At the HSE06 level, H interstitial near the a-SiO2/β-Ga2O3(010) interface (3.4 Å into the amorphous SiO2 from interface 1, bonded to 1 O at charge +1, bonded to 1 Si at charge -1) (remark: one site in one model; shallow levels aren't counted; its depth differs with its charge) shows a stable charge across the gap of β-Ga2O3 of 1 e.